formula, system, theory, remark, ⁶⁹Ga quadrupole coupling constant [MHz], ∫(ρ↑ − ρ↓) dV over the atom's Voronoi cell [electrons]
gallium nitride (GaN), "potassium substituting for gallium (K_Ga), charge +1, spin 3/2, about Cs symmetry, nucleus: Ga with 4 N at 1.93 to 1.95 Å, 1.95 Å from the atom with the most spin, mean of 2 alike", r2SCAN on HSE06 geometries, a state with opposed spins is lower; the ground state is unsure, 15.8, -0.008
monoclinic gallium oxide, "vanadium substituting for gallium, charge 0, spin 1, on the Ga site with 6 O at a mean 2.00 Å, about Cs symmetry, nucleus: Ga with 4 O at 1.83 to 1.86 Å, 3.43 Å from the atom with the most spin, mean of 2 alike", r2SCAN on HSE06 geometries, -, 14.7, 0.001